Computed values

1. TiO2-Nb2O5 glass (molar ratio 78:22): r²SCAN with HSE06's shift (remark: a learned potential made the glass) calculated Eg (Tauc) 4.03 eV, refractive index at a wavelength of 633 nm 2.358
2. HfO2-Al2O3-SrO glass (molar ratio 79.5:13.6:6.8): r²SCAN with HSE06's shift (remark: a learned potential made the glass) calculated Eg (Tauc) 5.69 eV, refractive index at a wavelength of 633 nm 1.993
3. Ta2O5-SrO glass (molar ratio 42.9:57.1): r²SCAN with HSE06's shift (remark: a learned potential made the glass) calculated Eg (Tauc) 5.04 eV, refractive index at a wavelength of 633 nm 1.928
4. In2O3-GeO2-SiO2 glass (molar ratio 33.3:40:26.7): r²SCAN with HSE06's shift (remark: a learned potential made the glass) calculated Eg (Tauc) 3.17 eV, refractive index at a wavelength of 633 nm 1.859
5. Al0.5Hf0.39Sc0.11O0.73N0.65 glass: r²SCAN with HSE06's shift (remark: a learned potential made the glass) calculated Eg (Tauc) 3.72 eV, refractive index at a wavelength of 633 nm 2.182
6. Te38Ge32Sb19As11 glass: r²SCAN with HSE06's shift (remark: a learned potential made the glass; this method failed a lab check: Tauc gap, between like materials) calculated Eg (Tauc) 0.458 eV
7. Al2O3-TiO2-HfO2-ZrO2 glass (molar ratio 29:37.4:21.9:11.6): r²SCAN with HSE06's shift (remark: a learned potential made the glass) calculated Eg (Tauc) 4.29 eV, refractive index at a wavelength of 633 nm 2.022
8. Te41Ge32Se15Sn12 glass: r²SCAN with HSE06's shift (remark: a learned potential made the glass; this method failed a lab check: Tauc gap, between like materials) calculated Eg (Tauc) 0.283 eV
9. HfO2-Al2O3-SiO2 glass (molar ratio 62.1:24.2:13.7): r²SCAN with HSE06's shift (remark: a learned potential made the glass) calculated Eg (Tauc) 5.77 eV, refractive index at a wavelength of 633 nm 1.879
10. ZrO2-La2O3 glass (molar ratio 87.6:12.4): r²SCAN with HSE06's shift (remark: a learned potential made the glass) calculated Eg (Tauc) 5.12 eV, refractive index at a wavelength of 633 nm 2.160
11. Ta2O5-ZnO glass (molar ratio 75.4:24.6): r²SCAN with HSE06's shift (remark: a learned potential made the glass) calculated Eg (Tauc) 4.69 eV, refractive index at a wavelength of 633 nm 2.099
12. Se64As31Te5 glass: r²SCAN with HSE06's shift (remark: a learned potential made the glass; this method failed a lab check: Tauc gap, between like materials) calculated Eg (Tauc) 1.49 eV
13. HfO2-Ta2O5-SiO2 glass (molar ratio 63.6:15.6:20.8): r²SCAN with HSE06's shift (remark: a learned potential made the glass) calculated Eg (Tauc) 5.21 eV, refractive index at a wavelength of 633 nm 1.972
14. As30Ge30Se40 glass: r²SCAN with HSE06's shift (remark: a learned potential made the glass; this method failed a lab check: Tauc gap, between like materials) calculated Eg (Tauc) 1.10 eV
15. TiO2-ZrO2-SiO2 glass (molar ratio 48:29:23): r²SCAN with HSE06's shift (remark: a learned potential made the glass) calculated Eg (Tauc) 4.37 eV, refractive index at a wavelength of 633 nm 2.059
16. SiO2-P2O5-Y2O3 glass (molar ratio 83:10.5:6.4): r²SCAN with HSE06's shift (remark: a learned potential made the glass) calculated Eg (Tauc) 7.09 eV, refractive index at a wavelength of 633 nm 1.537
17. Ta2O5-TiO2-TeO2 glass (molar ratio 33.3:26.7:40): r²SCAN with HSE06's shift (remark: a learned potential made the glass) calculated Eg (Tauc) 3.91 eV, refractive index at a wavelength of 633 nm 2.176
18. S58Ge30In12 glass: r²SCAN with HSE06's shift (remark: a learned potential made the glass; this method failed a lab check: Tauc gap, between like materials) calculated Eg (Tauc) 1.53 eV
19. Hf0.67Si0.21Al0.12O1.8N0.09 glass: r²SCAN with HSE06's shift (remark: a learned potential made the glass) calculated Eg (Tauc) 5.07 eV, refractive index at a wavelength of 633 nm 1.968
20. Te40Ge25Se21S14 glass: r²SCAN with HSE06's shift (remark: a learned potential made the glass; this method failed a lab check: Tauc gap, between like materials) calculated Eg (Tauc) 0.900 eV
21. Si0.79Mg0.21O1.39N0.27 glass: r²SCAN with HSE06's shift (remark: a learned potential made the glass) calculated Eg (Tauc) 5.81 eV, refractive index at a wavelength of 633 nm 1.600
22. amorphous Sb25Ge12Te51Se12: r²SCAN with HSE06's shift (remark: a learned potential made the glass; this method failed a lab check: Tauc gap, between like materials) calculated Eg (Tauc) 0.695 eV
23. amorphous Hf61Al39 oxide: r²SCAN with HSE06's shift (remark: a learned potential made the glass) calculated Eg (Tauc) 5.65 eV, refractive index at a wavelength of 633 nm 1.964
24. amorphous Si62Na31Ti7 oxide: r²SCAN with HSE06's shift (remark: a learned potential made the glass) calculated Eg (Tauc) 4.75 eV, refractive index at a wavelength of 633 nm 1.541
25. Al2O3-HfO2-TiO2-Ta2O5 glass (molar ratio 24.7:32.9:30.1:12.3): r²SCAN with HSE06's shift (remark: a learned potential made the glass) calculated Eg (Tauc) 4.23 eV, refractive index at a wavelength of 633 nm 2.031
26. Ge37S31As26Ga6 glass: r²SCAN with HSE06's shift (remark: a learned potential made the glass; this method failed a lab check: Tauc gap, between like materials) calculated Eg (Tauc) 0.765 eV
27. S43As34Se23 glass: r²SCAN with HSE06's shift (remark: a learned potential made the glass; this method failed a lab check: Tauc gap, between like materials) calculated Eg (Tauc) 1.91 eV
28. B2O3-SiO2 glass (molar ratio 41.8:58.2): r²SCAN with HSE06's shift (remark: a learned potential made the glass) calculated Eg (Tauc) 7.88 eV, refractive index at a wavelength of 633 nm 1.459
29. La0.62Hf0.38O0.93N0.5 glass: r²SCAN with HSE06's shift (remark: a learned potential made the glass) calculated Eg (Tauc) 3.36 eV, refractive index at a wavelength of 633 nm 2.298
30. amorphous Nb39Hf33Zr28 oxide: r²SCAN with HSE06's shift (remark: a learned potential made the glass) calculated Eg (Tauc) 4.34 eV, refractive index at a wavelength of 633 nm 2.177
31. Al2O3-TiO2-La2O3 glass (molar ratio 44.7:48.5:6.8): r²SCAN with HSE06's shift (remark: a learned potential made the glass) calculated Eg (Tauc) 4.33 eV, refractive index at a wavelength of 633 nm 1.954
32. SnO2-In2O3-ZrO2 glass (molar ratio 86:7.5:6.5): r²SCAN with HSE06's shift (remark: a learned potential made the glass) calculated Eg (Tauc) 2.41 eV, refractive index at a wavelength of 633 nm 2.085